Simulation summary

## brannerite-type ZnV₂O₆, (010)-plane biaxial strain: +1.5%
r²SCAN results
hole mass (harmonic mean over directions): 1.344 m_e
energy relative to the unstrained cell: 1.212 meV/atom
mean in-plane stress, positive in tension: 1.306 GPa

## Au₂Cu₂SnBi in Cmcm, No. 63
r²SCAN results
formation energy: 0.00 eV/atom